With hybrid DFT (HSE06), we obtain for Ti2ZnMgO6 (#146) an ε_inf of 4.46, an index of refraction of 2.11, a birefringence magnitude of 0.217, a sub-gap reflectivity R of 0.128 and an electronic contribution to the polarizability of 13.1 Å³ per formula unit. With hybrid DFT (HSE06), we obtain for La2Ba2O5 (#62) an ε_inf of 3.59, an index of refraction of 1.90, a birefringence magnitude of 0.010, a sub-gap reflectivity R of 0.096 and an electronic contribution to the polarizability of 20.6 Å³ per formula unit. Calculations on BaHfSeS2 (P4/mmm) with r²SCAN and r²SCAN+rVV10 (remark: has imaginary modes) yield an ε_inf of 8.47, an index of refraction of 2.91, a birefringence magnitude of 0.011, a sub-gap reflectivity R of 0.239, an electronic contribution to the polarizability of 22.0 Å³ per formula unit and a highest infrared-active longitudinal optical mode frequency of 421 cm⁻¹. Calculations on CrSe2O6 (#14) with r²SCAN+U and HSE06 yield an ε_inf of 4.31, an ionic part of the relative permittivity of 11.3, an index of refraction of 2.08, a birefringence magnitude of 0.195, a sub-gap reflectivity R of 0.122 and an electronic contribution to the polarizability of 16.2 Å³ per formula unit. With r²SCAN and HSE06, we obtain for CoCa6N5 (#193) an ε_inf of 5.14, an ionic part of the relative permittivity of 8.16, an index of refraction of 2.27, a birefringence magnitude of 0.218, a sub-gap reflectivity R of 0.150 and an electronic contribution to the polarizability of 28.1 Å³ per formula unit. Calculations on Pb3FeF9·H2O (#2) with r²SCAN+U and HSE06 yield an ε_inf of 2.97, an ionic part of the relative permittivity of 24.3, an index of refraction of 1.72, a birefringence magnitude of 0.019, a sub-gap reflectivity R of 0.071 and an electronic contribution to the polarizability of 20.3 Å³ per formula unit. Calculations on Al2MgS4 (#166) with r²SCAN and r²SCAN+rVV10 yield an ε_inf of 4.48, an ionic part of the relative permittivity of 3.22, an index of refraction of 2.12, a birefringence magnitude of 0.053, a sub-gap reflectivity R of 0.128 and an electronic contribution to the polarizability of 18.4 Å³ per formula unit. Calculations on Mo2Y2O7 (#88) with hybrid DFT (HSE06) yield an ε_inf of 5.74, an index of refraction of 2.40, a birefringence magnitude of 0.008, a sub-gap reflectivity R of 0.169 and an electronic contribution to the polarizability of 20.0 Å³ per formula unit. With DFT (r2SCAN), we obtain for K2P2O5F2 (#15) an ε_inf of 2.10, an ionic part of the relative permittivity of 2.36, an index of refraction of 1.45, a birefringence magnitude of 0.035, a sub-gap reflectivity R of 0.034 and an electronic contribution to the polarizability of 11.0 Å³ per formula unit. Calculations on CuGaTeS (Cc) with DFT (r2SCAN) yield an ε_inf of 9.73, an ionic part of the relative permittivity of 2.49, an index of refraction of 3.12, a birefringence magnitude of 0.065, a sub-gap reflectivity R of 0.265 and an electronic contribution to the polarizability of 16.1 Å³ per formula unit. Calculations on AlRb3O3 (#12) with hybrid DFT (HSE06) yield an ε_inf of 2.68, an index of refraction of 1.64, a birefringence magnitude of 0.019, a sub-gap reflectivity R of 0.058 and an electronic contribution to the polarizability of 11.7 Å³ per formula unit. With hybrid DFT (HSE06), we obtain for NaNdO2 (I41/amd) an ε_inf of 3.46, an index of refraction of 1.86, a birefringence magnitude of 0.012, a sub-gap reflectivity R of 0.091 and an electronic contribution to the polarizability of 6.65 Å³ per formula unit. Calculations on Cu2Nb8O21 (C2/m) with DFT (r2SCAN) yield an ε_inf of 7.42, an ionic part of the relative permittivity of 24.6, an index of refraction of 2.72, a birefringence magnitude of 0.181, a sub-gap reflectivity R of 0.214 and an electronic contribution to the polarizability of 55.5 Å³ per formula unit. Calculations on MnP2F12 (#2) with hybrid DFT (HSE06) yield an ε_inf of 1.98, an index of refraction of 1.41, a birefringence magnitude of 0.010, a sub-gap reflectivity R of 0.028 and an electronic contribution to the polarizability of 10.0 Å³ per formula unit. Calculations on Ruddlesden–Popper SnCs2I2Cl2 with r²SCAN and r²SCAN+rVV10 (remark: has imaginary modes) yield an ε_inf of 4.07, an index of refraction of 2.02, a birefringence magnitude of 0.043, a sub-gap reflectivity R of 0.114, an electronic contribution to the polarizability of 35.0 Å³ per formula unit and a highest infrared-active longitudinal optical mode frequency of 188 cm⁻¹. Calculations on SnTe2S6 (#12) with hybrid DFT (HSE06) yield an ε_inf of 10.7, an index of refraction of 3.26, a birefringence magnitude of 1.273, a sub-gap reflectivity R of 0.282 and an electronic contribution to the polarizability of 39.9 Å³ per formula unit. Calculations on MgCa2Si2O7 (#14) with DFT (r2SCAN) yield an ε_inf of 2.81, an ionic part of the relative permittivity of 9.30, an index of refraction of 1.68, a birefringence magnitude of 0.014, a sub-gap reflectivity R of 0.064 and an electronic contribution to the polarizability of 13.3 Å³ per formula unit. Experiment gives MgCa2Si2O7 (akermanite, P-421m) a refractive index of 1.633 (single crystal, at 589 nm, single listed index) and a size of the birefringence of 0.007 (at 589 nm). Calculations on MgGeN2 (#122) with hybrid DFT (HSE06) yield an ε_inf of 4.55, an index of refraction of 2.13, a birefringence magnitude of 0.071, a sub-gap reflectivity R of 0.131 and an electronic contribution to the polarizability of 6.07 Å³ per formula unit. With DFT (r2SCAN), we obtain for Ba3GeO5 (#140) (remark: has imaginary modes) an ε_inf of 3.68, an index of refraction of 1.92, a birefringence magnitude of 0.001, a sub-gap reflectivity R of 0.099, an electronic contribution to the polarizability of 17.5 Å³ per formula unit and a highest infrared-active longitudinal optical mode frequency of 774 cm⁻¹. In experiments on Ba3GeO5 (tetragonal), the refractive index is 1.9 (at 589 nm, least principal value). Calculations on CaSrN4 (#5) with hybrid DFT (HSE06) yield an ε_inf of 7.53, an index of refraction of 2.74, a birefringence magnitude of 0.668, a sub-gap reflectivity R of 0.217 and an electronic contribution to the polarizability of 13.9 Å³ per formula unit. With hybrid DFT (HSE06), we obtain for ZnHgMg2S4 (#121) an ε_inf of 4.86, an index of refraction of 2.20, a birefringence magnitude of 0.065, a sub-gap reflectivity R of 0.141 and an electronic contribution to the polarizability of 24.3 Å³ per formula unit. With hybrid DFT (HSE06), we obtain for ScVF7 (Cmcm) an ε_inf of 2.49, an index of refraction of 1.58, a birefringence magnitude of 0.029, a sub-gap reflectivity R of 0.050 and an electronic contribution to the polarizability of 9.05 Å³ per formula unit. Calculations on Sc2Te3 (#12) with r²SCAN and r²SCAN+rVV10 yield an ε_inf of 11.7, an ionic part of the relative permittivity of 12.9, an index of refraction of 3.42, a birefringence magnitude of 0.144, a sub-gap reflectivity R of 0.299 and an electronic contribution to the polarizability of 27.6 Å³ per formula unit. With hybrid DFT (HSE06), we obtain for AlCdGd3S7 (#173) an ε_inf of 6.27, an index of refraction of 2.50, a birefringence magnitude of 0.024, a sub-gap reflectivity R of 0.184 and an electronic contribution to the polarizability of 39.7 Å³ per formula unit. Calculations on β-GeSe2 (P21/c) with r²SCAN and r²SCAN+rVV10 yield an ε_inf of 5.88, an ionic part of the relative permittivity of 1.84, an index of refraction of 2.42, a birefringence magnitude of 0.352, a sub-gap reflectivity R of 0.173 and an electronic contribution to the polarizability of 13.0 Å³ per formula unit. Measurements on GeSe2 (phase not stated) find a refractive index of 2.65 (at 589 nm, least principal value). With hybrid DFT (HSE06), we obtain for Cu3LaTe3 (#148) an ε_inf of 10.2, an index of refraction of 3.20, a birefringence magnitude of 0.164, a sub-gap reflectivity R of 0.274 and an electronic contribution to the polarizability of 31.4 Å³ per formula unit. With hybrid DFT (HSE06), we obtain for CsTeF5 (#62) an ε_inf of 2.16, an index of refraction of 1.47, a birefringence magnitude of 0.073, a sub-gap reflectivity R of 0.036 and an electronic contribution to the polarizability of 9.32 Å³ per formula unit. With r²SCAN and HSE06, we obtain for AlMnSm3S7 (#173) an ε_inf of 6.32, an ionic part of the relative permittivity of 9.81, an index of refraction of 2.51, a birefringence magnitude of 0.023, a sub-gap reflectivity R of 0.185 and an electronic contribution to the polarizability of 39.5 Å³ per formula unit. Calculations on V3LaSr2O9 (#12) with r²SCAN+U and HSE06 (remark: has imaginary modes) yield an ε_inf of 6.33, an index of refraction of 2.52, a birefringence magnitude of 0.270, a sub-gap reflectivity R of 0.186, an electronic contribution to the polarizability of 26.7 Å³ per formula unit and a highest infrared-active longitudinal optical mode frequency of 824 cm⁻¹. Calculations on NaB(OH)4 (P212121) with DFT (r2SCAN) yield an ε_inf of 2.28, an ionic part of the relative permittivity of 3.31, an index of refraction of 1.51, a birefringence magnitude of 0.028, a sub-gap reflectivity R of 0.041 and an electronic contribution to the polarizability of 5.82 Å³ per formula unit. Experimentally, NaB(OH)4 (P-1) has a refractive index of 1.439 (at 589 nm, least principal value). With PBEsol+U, we obtain for Ru2Ba5O10 (#194) (remark: has imaginary modes) an ε_inf of 5.85, an index of refraction of 2.42, a birefringence magnitude of 0.264, a sub-gap reflectivity R of 0.172, an electronic contribution to the polarizability of 39.6 Å³ per formula unit and a highest infrared-active longitudinal optical mode frequency of 723 cm⁻¹. Calculations on CuGaGeS4 (I-4) with hybrid DFT (HSE06) yield an ε_inf of 6.20, an index of refraction of 2.49, a birefringence magnitude of 0.013, a sub-gap reflectivity R of 0.182 and an electronic contribution to the polarizability of 21.4 Å³ per formula unit.